Computed values

| compound | symmetry | case | method | remark | result |
|---|---|---|---|---|---|
| isolated Cr adatom at the A-type step (square microfacet) of Ir(111) | - | - | transition-state theory on r2SCAN+rVV10 | this method missed its lab check on barriers | step-edge diffusion hop rate per path along the lower side of the step at 25 °C 590 s⁻¹; step-edge diffusion hop rate per path along the lower side of the step at 100 °C 61000 s⁻¹; step-edge diffusion hop rate per path along the lower side of the step at 250 °C 1.2e+07 s⁻¹; step-edge diffusion hop rate per path along the lower side of the step at 400 °C 2.3e+08 s⁻¹ |
| low-cristobalite SiO2 (101) facet terminated by single silanols at 4.9/nm² | - | surface O atom (bonded to H and Si, and to Co of the adsorbate; donating an H bond to O; 0.1 Å below the adsorbate-free surface's top heavy atom) beside the adsorbed product of the step O-Co(C5H5)* + H2S → O-Co(SH)* + CpH (earlier: CoCp2 binds at O-H and loses Cp as CpH), at a coverage of 0.61/nm² | r2SCAN on r2SCAN+rVV10 geometries | the product may have lower forms | net Bader charge of the oxygen atom in the ground state -1.46 e; q_Bader(O) with the core hole (hole charge included) -0.90 e |
| amorphous-SiO2/β-Ga2O3(-201) stack | - | Si atom (bonded to 4 O at 1.61 to 1.73 Å; 2.9 Å from the defect's centre; 0.3 Å into the amorphous SiO2 from the interface) at an O vacancy (charge +2; 1.3 Å into the amorphous SiO2 from the interface) in a stack | r2SCAN ΔSCF on HSE06 geometries | atoms' shifts narrowly missed their lab check; one small model of the interface; includes a wider rearrangement of the stack; atoms move off their sites; the frozen core made Si's shifts 12% too large in test molecules | Si 2p core-level shift (CLS) referenced to the same atom in the defect-free cell 0.74 eV |
| reaction Mo(CH2CHCH2)(Cp)* → Mo(CH2CHCH2)* + (Cp)* on Mo(111) | - | - | harmonic transition-state theory on rev-vdW-DF2 | this method missed its lab check on barriers; an adsorbate's ring lies on the surface, and has nearly left its metal; DFT didn't follow the whole path | log10 k_fwd (s⁻¹) at 200 °C 2.7; log10 k_fwd (s⁻¹) at 300 °C 4.4; log10 k_fwd (s⁻¹) at 400 °C 5.7 |
| gas-phase ion-pair formation e⁻ + SiF3(SMe) → SiF3⁻ + SMe⁺ (rearranged) + e⁻ | - | - | CCSD(T)//ωB97X-D3(BJ) | not checked against measurements | reaction threshold energy from thermochemistry at 0 K 9.52 eV |
| pristine Co(0001) | - | C atom (bonded to 2 H and C, and to 2 Co of the surface) of intact adsorbed AlEt3, at a coverage of 1.19/nm² | PBEsol ΔSCF on r2SCAN+rVV10 geometries | not checked against measurements; partly dissociated, with a bond stretched by over 18%; at best metastable, as a reacted form is lower | core-level C 1s binding-energy shift (relative to C bonded to 2 H, C and Al in gaseous AlEt3, after adding the adsorbate-free surface's work function) -0.10 eV |
| AlN (aluminum nitride) | - | Ti(Al)-H(i) associate, overall spin moment 1 μB when the defect charge is +1, 0 μB when it is 0, metastable arrangement when it is 0 | DD-r2SCAN | one charge is never the lowest (negative U); a lower electronic state was found; such values missed their lab check | Franck–Condon relaxation energy in charge state +1 after a vertical transition from charge state 0 0.97 eV; Huang–Rhys factor in charge state +1, starting from the geometry of charge state 0 20; effective phonon energy ħΩ in charge state +1, along the +1/0 configuration coordinate 43 meV; Franck–Condon relaxation energy in charge state 0 after a vertical transition from charge state +1 0.80 eV; Huang–Rhys factor in charge state 0, starting from the geometry of charge state +1 16; effective phonon energy ħΩ in charge state 0, along the +1/0 configuration coordinate 44 meV |
| hexagonal Ru (ruthenium) | P63/mmc, #194 | brittle cleavage along a (0001) sheet of Co solutes occupying Ru lattice sites, Co coverage 7.9 atoms nm⁻² or 1 per 2 primitive 1×1 cells, no net cell charge, cleavage through a 2.13 Å interlayer gap | PBEsol on rescaled r2SCAN geometries | not checked against measurements; may be of another magnetic state | relaxed work of separation W_sep (both surfaces combined) 5.86 J m⁻² |
| monoclinic hafnium oxide | P21/c, #14 | F(O)-Lu(Hf) associate, ground-state configuration in each charge state | HSEsol | the supercell may bias an open shell's anisotropy; not checked against measurements | lowest eigenvalue of the elastic dipole tensor in charge state +1, with the Fermi level at the VBM (positive for lattice expansion) 2.0 eV; intermediate principal value of the elastic dipole tensor (positive = expansive) for charge state +1, Fermi level at the VBM 6.4 eV; largest principal value of the elastic dipole tensor in charge state +1 with the Fermi level at the VBM (positive for lattice expansion) 7.1 eV |
| Ta(CH3)3Cl2 on Si-terminated TaSi2(10-12) with 17.7 Ta atoms per nm² preadsorbed | - | periodic surface cell of 1.53 square nanometres | optB88-vdW//rev-vdW-DF2 | the same calculation in rev-vdW-DF2 missed its lab check on clean surfaces; the surface itself rearranges; it may split as it lands; the layer has a lower arrangement that the search missed | adsorbate binding energy (negative = attractive) -5.05 eV; change in adsorption energy relative to the clean surface (positive = weaker binding) -3.96 eV |
| Si | Fd-3m | Mn on Si's site at the Frank partial of interstitial type, Burgers vector 1/3⟨111⟩, line along ⟨110⟩, fault plane (111), core structure: 5/7 ring, with every atom fourfold, one defect per 15.4 Å of line | HSE06 on r2SCAN geometries | the same calculation in r2SCAN missed its lab check | defect–dislocation binding energy for q = 0, positive for attraction 2.14 eV; defect–dislocation binding energy for q = -1, positive for attraction 2.07 eV |
| Ti-N cleavage by aqueous OH⁻ etchant on surface-oxidized Ti nitride (surface cluster model Ti(OH)3-NHTi(OH)3) | - | 3 additional explicit water molecules, 1 M etchant, hydrolysis | PBE0-D3(BJ)/SMD//B3LYP-D4 | this method missed its lab check; the change with temperature is unreliable; the metal has fewer neighbors than in many solids, so may react far more easily than its film; the metal may hold too few waters; ωB97M-V's barriers on metals are below measured ones; forms with a further bridge, which can be much lower, were left out | log10 of the Eyring rate constant per bond (s⁻¹) at 80 °C and 1 M etchant 12.1 |
| Cu on Ga's site near the interface of amorphous Al2O3 on amorphous InGa3Zn2O8 | - | 0.4 Å into the amorphous InGa3Zn2O8 from interface 1, at a site bonded to 4 O | TASK | one site in one model; includes a wider rearrangement of the stack; not converged with the cell's size; its depth differs with its charge | U_eff (q = +2) 0.56 eV; U_eff (q = +1) -2.16 eV |
| Al:CdS in the wurtzite (P6₃mc) structure at [Al] = 2.8×10²⁰ cm⁻³, i.e. 1.39% of the Cd sites | - | non-SOC calculation, ordered array of charge-neutral dopants, undoped r2SCAN+rVV10 cell parameters | DFT-r2SCAN | not checked against measurements | electron Fermi energy referenced to the conduction band edge 0.674 eV |
| otherwise bare GaP(110) | - | reaction H* → H(g) (desorption of a radical) at a surface Ga atom, an adjacent P free of adsorbates, cell area 1.25 nm² | HSE06-D3(BJ)//r2SCAN+rVV10 | not checked against measurements | desorption energy (E_des) 1.42 eV |
| N on O's site near the interface of amorphous HfO2 on amorphous InGa3Zn2O8 | - | 5.5 Å into the amorphous HfO2 from interface 1, at a site bonded to 4 Hf | DFT-HSE06 | one site in one model; a metastable level; includes a wider rearrangement of the stack; not converged with the cell's size; this method missed its lab check; includes rebonding | mass-weighted structural difference between the equilibrium geometries in charge states +4 and +3 13.1 amu^½ Å |
| polar o-phase (Pca21) Hf0.5Zr0.5O2 (101) film with 8 layers of metal ions and vacuum on both sides | - | spontaneous polarization along c, Hf/Zr/Hf/Zr plane sequence, top and bottom surfaces each with 3 NH3 added per 37 Å² | LDA on r2SCAN+rVV10 geometries | not checked against measurements; includes the effect of the field from its faces' net charge; it may have no barrier to the lower form; only metastable | slab energy in excess of the bulk crystal and free NH3 at 0 K, divided by the total area of both surfaces 0.278 J m⁻²; energy with respect to the bulk monoclinic (P21/c) phase and isolated NH3 at 0 K 123.3 meV per cation |
| stepped V(110) surface with a single Zr adatom at a close-packed step | - | - | transition-state theory on PBEsol | the same calculation in r2SCAN+rVV10 missed its lab check on barriers; only a scale, as the barrier is under 3 kT | per-path rate constant for adatom hopping on the terrace at 250 °C 1.9e+11 s⁻¹; per-path rate constant for adatom hopping on the terrace at 400 °C 3.3e+11 s⁻¹ |
| cubic NbC (niobium carbide) | Fm-3m, #225 | F at a vacancy trap on the C sublattice, F coordination: 6 Nb + 12 C, vacancy E_f included, F ref.: HF with H2 evolved, C ref.: pure element | r2SCAN+rVV10 on rescaled r2SCAN geometries | not checked against measurements; the defect's cell may have distorted, which slightly raises its energy | dissolution energy neglecting zero-point vibrations 0.15 eV; heat of solution with the ZPE correction calculated in r2SCAN 0.07 eV |
| the aqueous cleavage of the Si-N bond of SiF3-NHCH3 (a cluster model of SiCN) by HF2⁻ | - | 3 further explicit waters, etchant at 1 mol/L, associative path | DLPNO-CCSD(T)/CBS//B3LYP-D4 plus ωB97M-V/SMD solvation | this method missed its lab check; the change with temperature is unreliable; ωB97M-V's Si-N barriers are far below those from measured etch rates | log10 of the Eyring rate constant per bond (s⁻¹) at 80 °C and 1 M etchant 4.1 |
| C-type (bixbyite) In2O3(111) without adsorbates | - | surface In atom (bonded to 5 O, and to F of the adsorbate; 0.8 Å below the adsorbate-free surface's top heavy atom; one of 2 alike) beside reacted F2 (split into 2 × F (on In)), at a coverage of 0.56/nm² | r2SCAN ΔSCF on r2SCAN+rVV10 geometries | its lab check passed, but had no case like this; its calibration, in a metal, may not carry over; other products may be lower | In 3d5/2 BE (vs. E_vac of the adsorbate-free surface, one-point calibration to experiment) 449.31 eV |
| Nb cluster with 6 atoms on θ-TaN(0001), the next N sites being fully occupied by NH | - | most stable of the structures adsorbed flat | DFT-PBEsol | an idealized termination | shortest Nb-Nb internuclear distance in the cluster 2.24 Å; shortest interatomic distance to H in the surface 2.05 Å; Bader charge transfer from the cluster to the support (positive when the cluster loses electrons) 3.63 e; cluster net spin magnetic moment from Hirshfeld analysis 0.3 Bohr magnetons; adhesion energy from a single-point free-cluster reference at the supported geometry (positive if bound) 10.50 eV |
| amorphous In-Ga-Zn oxide (In:Ga:Zn = 2:1:3) | - | O atom (of a hydroxyl; neighbours Zn at 2.01 Å (which has 4 O), Ga at 2.19 Å (5 O), In at 2.21 Å (6 O); H at 0.980 Å; 0.98 Å from the defect) at interstitial H (charge +1; as a hydroxyl; nearest metals Zn at 2.3 Å, In at 2.3 Å, Zn at 2.4 Å, Ga at 2.7 Å and Zn at 3.0 Å), 1 eV broadening, energy scale calibrated to ZnO's measured peak | r2SCAN with a full core hole | such values missed their lab check; a learned potential made the glass | onset energy of the oxygen K-edge NEXAFS spectrum at the 0.25 Mb level 533.31 eV; E_centroid (O K-edge XAS, 528–548 eV) 539.58 eV; photon energy of the 1st of 3 absorption maxima at the oxygen K edge 536.2 eV; O K-edge NEXAFS peak energy (2nd peak out of 3) 540.2 eV; O K-edge absorption peak energy (3rd of 3 peaks) 545.0 eV |
| otherwise bare GaAs(110) | - | reaction AsH3(g) + CH3* → AsH2* + CH4(g) (exchange with a surface group; the molecule's H atom bonds to the surface group's C atom, and the rest of the molecule stays on the surface) at a surface Ga atom, As-H at a neighbouring site, 1.35 nm² periodic surface cell | transition-state theory on RPBE//r2SCAN+rVV10 | not checked against measurements | base-10 logarithm of the per-site rate (s⁻¹, per free site) of barrier crossing from the gas at 1 Torr and 400 °C -6.7; base-10 logarithm of the per-site rate (s⁻¹, per free site) of barrier crossing from the gas at 1 Torr and 550 °C -5.1; base-10 logarithm of the per-site rate (s⁻¹, per free site) of barrier crossing from the gas at 1 Torr and 700 °C -4.0 |
| alpha-Al2O3 | R-3c | interstitial Co, charge +2, spin 3/2, about Ci symmetry, nucleus: Al with 6 O at 1.83 to 2.03 Å, 3.69 Å from the atom with the most spin, mean of 2 alike | PBEsol on HSE06 geometries | - | ²⁷Al quadrupolar coupling constant 2.56 MHz; integrated spin magnetization in the atom's Voronoi volume 0.004 electrons |
| the gas-phase protolysis Hf(N(CH3)2)3Cp + HI → Hf(N(CH3)2)2CpI + HN(CH3)2 | - | - | r2SCAN-D4//ωB97X-D3(BJ) | the same calculation in ωB97M-V missed its lab check on transition metals' reaction enthalpies | 298 K reaction enthalpy -107.3 kJ/mol |
| rock salt AlN with Zn on 4.17% of the cation sites and Ge on 4.17% of the cation sites | - | stress-free, one quasi-random Al44Zn2Ge2N48 cell | DFT (LDA) | the same calculation in r2SCAN+rVV10 missed its lab check | relative energy with respect to the wurtzite phase 265.2 meV per formula unit |
| β-silicon nitride | P63/m, #176 | Mg(Si)-Si(N) associate, charge -2, spin 1/2, on the N site with 3 Si at a mean 1.74 Å, about Cs symmetry, nucleus: N with 3 Si at 1.69 to 1.78 Å, 2.83 Å from the atom with the most spin, mean of 2 alike | DFT-HSE06 | - | a_iso(¹⁴N) 23.5 MHz; ¹⁴N anisotropic hyperfine constant b (A∥ = a + 2b) 2.85 MHz; CQ(¹⁴N) -2.34 MHz; nuclear quadrupole coupling asymmetry η 0.43; integrated spin magnetization in the atom's Voronoi volume 0.060 electrons; spin-up minus spin-down s occupation in the atom's PAW sphere 0.008 electrons |
| amorphous gallium-zinc oxide (1:5 Ga:Zn) | - | Zn atom (with a share of the trapped electrons; neighbours O at 1.89 and 1.93 Å; nearest metal Ga at 2.45 Å; 1.57 Å from the defect) at an O vacancy (charge 0; the missing O was bonded to 1 Ga and 2 Zn; nearest metals Zn at 1.6 Å, Zn at 1.6 Å, Ga at 1.6 Å, Zn at 3.2 Å and Zn at 3.4 Å) | r2SCAN ΔSCF | not checked against measurements; a learned potential made the glass | core-electron binding energy shift ΔCEBE of Zn 2p from the Zn mean in the defect-free film 0.39 eV |
| perovskite SrTiO3 with 2 Er for Ti and 1 O vacancy in 8 formula units | - | lowest arrangement found, stress-free, space group P1, pseudocubic axes a ≤ b ≤ c | DFT (LDA) | not checked against measurements; omits the quantum motion that keeps real SrTiO3 non-polar; includes local shifts around the defects | average polar displacement of Ti along a 0.017 Å; average polar displacement of Ti along b 0.056 Å; mean Ti polar displacement along the c axis 0.076 Å |
| RuF5 on Al-terminated RuAl(100) with 14.9 H atoms per nm² preadsorbed | - | periodic surface cell of 1.07 square nanometres | optB88-vdW//rev-vdW-DF2 | the same calculation in rev-vdW-DF2 missed its lab check on clean surfaces; the layer rearranges into a higher form than its reference, and a lower one may exist | adsorbate binding energy (negative = attractive) -9.30 eV |
| interstitial C near the interface of HfO2/SiO2 on Si(001) (model 2) | - | 0.1 Å into the amorphous SiO2 from interface 3, the second interface of SiO2 with HfO2, bonded to 2 O + 1 Si at charge +2, bonded to 1 Hf + 1 O + 1 Si at charge -1 | TASK | one site in one model; includes a wider rearrangement of the stack; not converged with the cell's size; the same calculation in HSE06 missed its lab check | U_eff (q = +1) -0.71 eV; U_eff (q = 0) 0.99 eV |